compound, space group, case, functional, calculated band gap [eV], lab value
Al2Ga4As3Sb3, P3m1, (0001) in-plane biaxial strain of +3%, WC, 0.00, -
rhombohedral In2O3, -, uniaxial [1-100] strain of -3%, HSE06, 2.75, "unstrained In2O3 (corundum (α), R-3c): optical gap 3.7 eV"
W3Ti2Ta3, Immm, -, vdW-DF-cx, 0.00, -
Cl, Cmce, under 3 GPa pressure, GW (G0W0@HSE06), 6.02, -